1. Sc2Lu2C3 (I213, cubic), temperature: 600, carriers: holes, doping: 19: r2SCAN ratio of the best axis's peak power factor with holes at 600 K by AMSET to the worst axis's at that doping 1.0, peak figure of merit with holes at 600 K for an assumed lattice 0.75, holes' deformation potential 1.6 eV, electronic permittivity, as AMSET was given it 14.9, static permittivity, as AMSET was given it 50.4, polar phonon's effective energy 48 meV